1. tetragonal Ir4CuAl5 (space group P4/mmm, #123): r2SCAN+D3(BJ) theoretical band gap 0.00 eV
2. Y3Ni2Zn (space group P4/mmm), (101) surface, 9.7 Å film: DFT (r2SCAN) mean distance to the nearest neighbour 2.807 Å, distance between the film's outermost nuclei 8.535 Å, shortest distance between two atoms 2.654 Å
3. triclinic Rb6Zr3S2F16 (space group P1, #1), intermediate defect pair: DFT-PBEsol interaction energy of the pair (negative for attraction) -3.297 eV
4. (11-20) rhombohedral Ag6Cu surface (space group R-3, #148), slab thickness = 7.5 Å: DFT (r2SCAN) mean distance to the nearest neighbour 2.734 Å, distance between the film's outermost nuclei 6.672 Å, shortest distance between two atoms 2.705 Å
5. Sc6RuCo (space group I4/mmm), (100) surface, 11.1 Å film: AM05 density of states within about 0.2 eV of the Fermi level 1.449 states/eV per atom, spin polarisation near the Fermi level 4.68 %, largest spin moment on one atom 0.234 μB
6. tetragonal Zr2PdAu (space group P4/mmm, #123), point defect V_Au⁰, 32-atom cell, chemical potentials of the pure elements: hybrid DFT (HSE06) (remark: doubtful: it includes the strain energy of another functional's geometry) formation energy 2.46 eV
7. (100) monoclinic Nb3Al8 surface (space group C2/m, #12), slab thickness = 4.6 Å: vdW-DF2 (remark: doubtful: it includes the strain energy of another functional's geometry) surface energy 1.56 J/m²
8. orthorhombic BaCaCdSb2 (space group Cmc21, #36): DFT-PBEsol (remark: doubtful: the gap is so narrow that the bands may be inverted) electron effective mass 0.27 electron masses
9. monoclinic V2MnBr6 (space group C2/m, #12), ultrathin sheet, number of layers: 2: PBEsol+DMFT (remark: not the ground state) largest lasting moment of a d shell in the paramagnet 4.872 μB, largest instantaneous moment of a d shell 4.885 μB
10. tetragonal TiAu2 (space group I4/mmm, #139), point defect Rh_Ti, 1 out of 9: MS0 (remark: doubtful) net spin moment of the cell 4.251 μB
11. (010) orthorhombic BaSrGe2 surface (space group Pmc21, #26), slab thickness = 18.8 Å: r2SCAN+D3(BJ)-ATM density of states within about 0.2 eV of the Fermi level 0.537 states/eV per atom
12. Ba3SrTa4Ir4 (space group I4mm): DFT (r2SCAN) volume 27.4 Å³ per atom
13. Ni12AgSn3 (space group P4/mmm), Co substituting for Ni (site 1 of 5), 8.33% Co: PBEsol+DMFT largest lasting moment of a d shell in the paramagnet 1.631 μB, largest instantaneous moment of a d shell 1.862 μB
14. LaY3As4 (space group Cmmm): hybrid DFT (HSE06) density of states within about 0.4 eV of the Fermi level 0.062 states/eV per atom
15. rhombohedral Co2AgCu2 (space group R3m, #160), point defect Al_Cu (next to 6 Co and 6 Cu), 1 out of 14: BEEF-vdW density of states within about 0.4 eV of the Fermi level 0.848 states/eV per atom, spin polarisation near the Fermi level -63.44 %, largest spin moment on one atom 1.704 μB
16. triclinic MgHgGa2Al2S6Se2 (space group P1, #1): mTASK (remark: doubtful) hole mass (harmonic mean over directions) 0.670 m_e
17. hexagonal TiSe (titanium monoselenide) (space group P-6m2, #187), point defect Te_Se, 1 out of 18: PET-OMat-S (machine-learned potential) substitution energy 1.29 eV
18. In7N3P3As (space group Cm), Si substituting for P (site 1 of 3), 1 in 6: hybrid DFT (HSE06) density of states within about 0.4 eV of the Fermi level 0.072 states/eV per atom
19. Ti3MnPt12 (space group P4/mmm), neutral Ti vacancy (site 1 of 2), 32-atom cell: DFT (r2SCAN) density of states within about 0.4 eV of the Fermi level 0.597 states/eV per atom, spin polarisation near the Fermi level 6.57 %, net spin moment of the cell 9.745 μB, largest spin moment on one atom 4.276 μB
20. cubic Ta3Ni (space group Pm-3n, #223): TPSS density of states within about 0.4 eV of the Fermi level 1.003 states/eV per atom
21. trigonal Au3Ag3In2 (space group P3m1, #156): hybrid DFT (HSE06) (remark: doubtful) density of states within about 0.2 eV of the Fermi level 0.288 states/eV per atom
22. Ca2ZrPd9 (space group P4/mmm), neutral Zr interstitial, 24-atom cell: DFT (r2SCAN) (remark: doubtful: the cell, or its vacuum, may be too small for this result) density of states within about 0.4 eV of the Fermi level 0.385 states/eV per atom
23. tetragonal LiAgAl2S4 (space group I-4, #82), point defect V_Al⁰ (site 2 of 2), 32-atom cell, chemical potentials of the pure elements: MACE-MPA-0+D3(BJ) (machine-learned potential) formation energy 6.17 eV
24. (010) monoclinic HfPdSi surface (space group P21/m, #11), slab thickness = 7.8 Å: DFT (r2SCAN) theoretical band gap 0.00 eV